r²SCAN+rVV10 gives BaGe2 (space group Pnma) a formation energy of -0.64 eV per atom.
HSE06, with r²SCAN's spin-orbit correction predicts that MgSnN2 (space group #115) (wavelength: 470, thickness: 500, diameter: 20, bias: 1.2, gap: HSE06, bands: semilocal) has a calculated photodiode band gap of 2.03 eV.